Calculated properties

Crystal, System, Method, Remark, Bader atomic charge q(O) in the electronic ground state [e], "Q_Bader of O (final state, incl. core-hole charge) [e]", "ΔN_Bader of the adsorbate (core-hole state minus ground state, overestimates charge transfer)"
"dried amorphous SiO2 substrate with exposed, strained silicon sites and 1.4 × 10¹⁴ free OH groups per cm²", "O atom (bonded to C and Hf, and to Si of the surface; O-C 1.44 Å, O-Hf 2.14 Å, O-surface Si 1.75 Å) of intact adsorbed Hf(OMe)4, adsorbed at a surface density of 0.69 × 10¹⁴ per cm²", r2SCAN on r2SCAN+rVV10 geometries, "one small patch, and a learned potential made the glass; the surface is metastable, as it has a lower form; at best metastable, as a reacted form is lower", -1.35, -0.79, 0.14